Simulation summary

When an O atom (bonded to 1 In, 1 Ga and 1 Zn; 2.79 Å from the defect) at interstitial H (charge -1; as H on metal; nearest metals Zn at 1.7 Å, In at 1.8 Å, Ga at 2.5 Å, Zn at 3.3 Å and Zn at 3.3 Å) in a-InGaZnO4 (cooling rate 270 K/ps) is calculated with HSE06 on r²SCAN geometries (remark: such values missed their lab check; a learned potential made the glass; usually not the lowest form at this charge), the quadrupole coupling C_Q of ¹⁷O is 3.76 MHz.